First-principles data

## FeCoNi3 (space group Cm)
HSE06 hybrid DFT results
remark: doubtful: the cell isn't fully relaxed
computed electronic band gap: 0.00 eV

## HfSnGe2O8 (space group Pmmm)
GW (G₀W₀@PBEsol) results
computed electronic band gap: 3.17 eV

## SiC3O8 (space group C2)
HSE06 hybrid DFT results
computed electronic band gap: 8.90 eV

## AgHg2InSe2S2 (space group Cm)
HSE06 hybrid DFT results
computed electronic band gap: 0.36 eV